Computed values

Ti$_2$Se in P6$_3$/mmc, #194 by r2SCAN → E$_f$ -0.8 eV atom⁻¹
PbTiO$_3$ in R3m, #160 by r2SCAN → volumetric mass density 8.025 g/cm³, average nearest-neighbor distance 1.984 Å, unit-cell parameter a 5.589 Å, unit cell dimension c 6.955 Å, mean distance between the titanium site and the 6 closest atoms 2.000 Å [observed: PbTiO3 (P4mm): density 7.9 g/cm³ (single crystal)]
ordered Mg$_{0.75}$Cd$_{0.25}$O in C2/m, #12 by PBEsol → lowest zone-center optical phonon frequency (negative if imaginary) 140.7 1/cm, orientationally averaged electronic relative permittivity ε$_r$,∞ 3.936, isotropic average of the lattice thermal conductivity tensor at 300 K 7.276 W/(m K), average κ$_L$ at 300 K (isotopically pure) 7.457 W/(m K), isotropically averaged refractive index n(λ → ∞) 1.984
CaAl$_2$B$_2$O$_7$ in R32, #155 by PBEsol → shear modulus (VRH average) 34.39 GPa, Hill-averaged Young's modulus 92.85 GPa, single-crystal elastic constant C11 191.8 GPa, single-crystal elastic constant C12 65.65 GPa, single-crystal elastic constant C13 61.78 GPa
NiAs-type BaO in P6$_3$/mmc, #194, started as P63/mmc by PET-OMAD-S (machine-learned potential) → Debye temperature from elastic wave velocities 258.7 K [observed: BaO (NaCl structure, Fm-3m): Debye temperature 291 K (from elastic constants, from measured elastic constants)]
β-Mg$_2$V$_2$O$_7$, +1.6% uniaxial strain along [100] by r2SCAN → calculated lowest direct bandgap 3.108 eV
Na$_2$ScO$_6$Br in R$\bar{3}$, #148 by r2SCAN (remark: without LO-TO splitting) → highest Γ-point phonon frequency 765 1/cm
ordered Cd$_{0.5}$Zn$_{0.5}$Sn$_{0.5}$Ge$_{0.5}$O$_2$ in Pm, #6 by PBEsol (remark: without LO-TO splitting) → highest Γ-point phonon frequency 590 1/cm
AgHTe in P21/m by optB88-vdW → lowest zone-center optical phonon frequency (negative if imaginary) 55.25 1/cm
ordered Sn$_{0.6}$Si$_{0.3}$Ge$_{0.1}$ in R3m, #160 by r2SCAN → unit-cell parameter a 4.347 Å, unit cell dimension c 53.29 Å, volumetric mass density 4.965 g/cm³, average nearest-neighbor distance 2.591 Å, shortest Sn–X distance (X in the first shell) 2.593 Å, largest Sn–ligand distance in the first coordination shell 2.845 Å
thortveitite-type In$_2$Si$_2$O$_7$ by r2SCAN → lowest zone-center optical phonon frequency (negative if imaginary) 109.8 1/cm
HfRu$_2$Ge in P4/mmm, #123 by GAM → lowest zone-center optical phonon frequency (negative if imaginary) 148.1 1/cm
HfZr3Se6Te2 in P3m1, -0.75% biaxial strain in the (0001) plane by rVV10 → lowest zone-center optical phonon frequency (negative if imaginary) 16.03 1/cm
V3Mo3Ge2Si in P-62m by r2SCAN+SOC → density of states within about 0.2 eV of the Fermi energy 0.460 states/eV per atom
ordered HgSn$_{0.5}$Ge$_{0.5}$P$_2$ in I$\bar{4}$, #82 by PBEsol → V/N 24 Å³ per atom
LiIrS2 in P-3m1 by HISS → calculated lowest direct bandgap 3.079 eV, direction-averaged hole mass m$_h$ (harmonic mean) 0.848 m₀, shear modulus (VRH average) 48.21 GPa, Hill-averaged Young's modulus 122.0 GPa, single-crystal elastic constant C11 229.7 GPa, single-crystal elastic constant C12 70.25 GPa
ZrPd3Au2 in Cmmm by WC → density of states within about 0.2 eV of the Fermi energy 0.358 states/eV per atom
ordered Hg$_{0.25}$Cd$_{0.75}$S$_{0.5}$Se$_{0.5}$ in Pmm2, #25 by PBEsol (remark: doubtful: the gap is so narrow that the bands may be inverted) → direction-averaged hole mass m$_h$ (harmonic mean) 0.118 m₀
ordered Mg$_{0.75}$Cd$_{0.25}$Se in R$\bar{3}$m, #166 by PET-OMAD-S (machine-learned potential) → V/N 21 Å³ per atom
SrSn$_2$Bi in P4/mmm, #123 by LAK → density of states within about 0.2 eV of the Fermi energy 0.572 states/eV per atom
Li$_4$AgCl$_5$ in R3m, #160 by TASK → direction-averaged hole mass m$_h$ (harmonic mean) 3.559 m₀
Na6H4IBr in C2/m by r2SCAN (remark: without LO-TO splitting) → highest Γ-point phonon frequency 780 1/cm
AcLaTl$_2$Se$_3$S in Pm, #6 by HSE06 → calculated band gap 2.5 eV
ordered Ta$_{0.2}$Nb$_{0.8}$ in I4/mmm, #139 by r2SCAN → ρ(300 K) 22 μΩ cm